Computed values

formula  space group  functional  result
orthorhombic MgRhIr2  Imm2  r²SCAN  electrons per atom (filled shells, Rh 4d) 8.4; band centre from the Fermi level (filled shells, Rh 4d) -3.03 eV; electrons per atom (filled shells, Ir 5d) 8.0; band centre from the Fermi level (filled shells, Ir 5d) -3.37 eV
tetragonal MgMnAu2  P4/mmm  r²SCAN  states at the Fermi level 0.29 per eV per atom
Na2HfSnSe4  P2/m  r²SCAN+rVV10  states at Fermi level with spin-orbit coupling 0.04 per eV per atom
triclinic CsWH2F8  P-1  r²SCAN+U  nearest neighbours (H–F) 0.95 Å; nearest neighbours (W–F) 1.85 Å; nearest neighbours (Cs–F) 3.01 Å
triclinic CsLi2TlBr6  P1  r²SCAN+rVV10  energy above hull 47 meV/atom; cohesive energy 2.85 eV/atom; density 4.37 g/cm³; formation energy with spin-orbit coupling -1.317 eV/atom
orthorhombic V2Pd2Pt  Cmmm  r²SCAN  sizes of spin moments (with spin-orbit coupling, V) 1.24 μB
La3YSn2  Ibam  r²SCAN  mean Bader charge (La) 1.08 e; mean Bader charge (Y) 1.04 e; mean Bader charge (Sn) -2.14 e
orthorhombic strontium aluminum fluoride  P2_12_12_1  r²SCAN  field gradient Vzz (Sr) 3.18 ×10²¹ V/m²; field gradient's asymmetry (Sr) 0.67; quadrupole coupling size (Sr) 23.4 MHz; highest NQR line (Sr) 3.76 MHz; field gradient Vzz (Al) -1.56 ×10²¹ V/m²; field gradient's asymmetry (Al) 0.07
monoclinic Na2Pu2O7  P2_1/m  r²SCAN+U  mean Bader basin volume (Na) 8.8 Å³; mean Bader basin volume (Pu) 14.3 Å³; mean Bader basin volume (O) 15.7 Å³
CaYAu2In4  Amm2  r²SCAN  volume 23.1 Å³ per atom
monoclinic La2PdPtCu  P2_1/m  r²SCAN  states at the Fermi level 0.57 per eV per atom
triclinic CdSb2H4F16  P-1  r²SCAN+rVV10  mean Bader charge (Cd) 1.58 e; mean Bader charge (Sb) 3.40 e; mean Bader charge (H) 0.76 e; mean Bader charge (F) -0.72 e